Crystal	Symmetry	Case	Functional	Remark	Result
tetragonal MgLa2Cu3Al4	#115	(100)-plane biaxial strain: -3.6%	HSE06	-	V/N 19 A^3/atom
SnSeO5	C2/c	at 6 GPa	r2SCAN	-	longest Sn bond length in the first coordination shell 2.123 Å; (V − V0)/V0 -8.493 %
orthorhombic Ni3Se	#63	-	AM05	-	density of states within about 0.2 eV of the Fermi energy 1.128 states/eV per atom
cubic Ru2FeAl	#225	(110)-plane biaxial strain: +1.6%	r2SCAN	not the ground state	direction-averaged in-plane stress σip (positive for tension) 6.958 GPa
As2SSe2	R-3m	+2.4% uniaxial strain along [11-20], other dimensions held	TM	-	orientationally averaged effective hole mass (harmonic average) 0.408 m₀
monoclinic Cd6S2Se3Te	#6	-	PBEsol	-	electron effective mass 0.06 m₀
GeC	P3m1	at 10 GPa	r2SCAN	-	(V − V0)/V0 -4.698 %
rhombohedral TlICl6	#166	-	r2SCANh	-	theoretical VBM–CBM gap 2.7 eV